## TiWO5 (Pmn21), at 15 GPa
DFT (r2SCAN) results
unit-cell edge length a: 3.707 angstrom
b: 3.772 angstrom
unit-cell edge length c: 12.17 angstrom
mass density: 6.085 g cm⁻³
average nearest-neighbor distance ⟨d_NN⟩: 1.783 angstrom
shortest Ti–neighbor distance in the first coordination shell: 1.697 angstrom